Crystal	Symmetry	Case	expt.	Theory	Remark	Result
CdGePAs	C2	Al on the Ge site, 1 out of 10	-	DFT-r2SCAN	-	lattice parameter along the a axis 8.281 angstrom; unit-cell parameter b 11.10 angstrom; c lattice constant 5.812 angstrom; average nearest-neighbor distance at the 4-coordinate dopant site 2.402 angstrom; ΔV/V (per-atom volumes) -0.026 %
stannite-type Cu2HgSnSe4	-	Pb on the Cu site, 1 out of 8	-	DFT-r2SCAN	-	lattice parameter along the a axis 5.967 angstrom; c lattice constant 11.65 angstrom; average nearest-neighbor distance at the 4-coordinate dopant site 2.902 angstrom; ΔV/V (per-atom volumes) 5.016 %
BaV2F6	P-31m	-	-	DFT-r2SCAN	not the ground state	lattice parameter along the a axis 5.523 angstrom; c lattice constant 5.525 angstrom
Nb2W2S5Te3	P3m1	Bi substituting for Nb (site 2 of 2), 1 in 6	-	r2SCAN+D3(BJ)	-	lattice parameter along the a axis 3.378 angstrom; c lattice constant 26.34 angstrom; average nearest-neighbor distance at the 3-coordinate dopant site 2.670 angstrom; ΔV/V (per-atom volumes) 1.721 %
RuNi2Cu2Al5	Amm2	-	-	DFT-r2SCAN	-	lattice parameter along the a axis 2.993 angstrom; unit-cell parameter b 4.082 angstrom; c lattice constant 20.45 angstrom; crystallographic density Dx 6.387 g/cc; average nearest-neighbor distance 2.517 angstrom; mean nearest-neighbour (NN) distance of nickel for a coordination number of 8 2.519 angstrom
HfIr2Zn	Fm-3m	Li substituting for Zn, 1 in 8	-	DFT-r2SCAN	-	lattice parameter along the a axis 6.263 angstrom; average nearest-neighbor distance at the 8-coordinate dopant site 2.701 angstrom; ΔV/V (per-atom volumes) -0.304 %
Y3Au2Ga	P4/mmm	Ca on the Y site (next to 4 Au and 4 Ga), 1 out of 12	-	DFT-r2SCAN	-	lattice parameter along the a axis 3.582 angstrom; c lattice constant 10.78 angstrom; average nearest-neighbor distance at the 8-coordinate dopant site 3.149 angstrom; ΔV/V (per-atom volumes) 0.275 %
beta-cristobalite SiO2	I-42d	-	a = 5.07, c = 7.17 Å (β-cristobalite)	DFT-PBEsol	-	lattice parameter along the a axis 4.984 angstrom; c lattice constant 7.336 angstrom
Co4GaSe8	F-43m	-	-	DFT-r2SCAN	-	lattice parameter along the a axis 10.05 angstrom; crystallographic density Dx 6.129 g/cc; average nearest-neighbor distance 2.369 angstrom; smallest interatomic separation 2.340 angstrom
Al6Ge5	R-3c	Sb on the Ge site (6-fold site), 1 out of 30	-	DFT-r2SCAN	-	lattice parameter along the a axis 11.48 angstrom; c lattice constant 11.71 angstrom; average nearest-neighbor distance at the 6-coordinate dopant site 2.798 angstrom; ΔV/V (per-atom volumes) 0.818 %
Ga3AlAs2Sb2	Amm2	Ge substituting for As (next to 2 Al and 2 Ga), 25% Ge	-	DFT-r2SCAN	-	lattice parameter along the a axis 4.181 angstrom; unit-cell parameter b 8.348 angstrom; c lattice constant 11.85 angstrom; average nearest-neighbor distance at the 4-coordinate dopant site 2.455 angstrom; ΔV/V (per-atom volumes) 0.146 %
WMo3C4	Pmn21	-	-	DFT-r2SCAN	-	lattice parameter along the a axis 2.911 angstrom; unit-cell parameter b 11.29 angstrom; c lattice constant 5.043 angstrom
Al2MnWO8	Cmmm	-	-	DFT-r2SCAN	-	lattice parameter along the a axis 6.215 angstrom; unit-cell parameter b 6.473 angstrom; c lattice constant 5.728 angstrom; crystallographic density Dx 6.064 g/cc; average nearest-neighbor distance 1.884 angstrom; smallest interatomic separation 1.854 angstrom
Hf5Mo5Ge6	P321	Si on the Ge site (next to 2 Ge, 5 Hf and 4 Mo), 1 out of 12	-	DFT-r2SCAN	-	lattice parameter along the a axis 7.714 angstrom; c lattice constant 5.288 angstrom; average nearest-neighbor distance at the 11-coordinate dopant site 2.774 angstrom; ΔV/V (per-atom volumes) -0.319 %
TlCu2TaS4	Pm	-	-	DFT-r2SCAN	-	lattice parameter along the a axis 5.520 angstrom; unit-cell parameter b 7.416 angstrom; c lattice constant 9.597 angstrom
Y5Ir2Ga	Fmmm	Hg on the Ga site, 1 out of 4	-	DFT-r2SCAN	-	lattice parameter along the a axis 10.88 angstrom; unit-cell parameter b 10.88 angstrom; c lattice constant 13.37 angstrom; average nearest-neighbor distance at the 10-coordinate dopant site 3.305 angstrom; ΔV/V (per-atom volumes) 0.667 %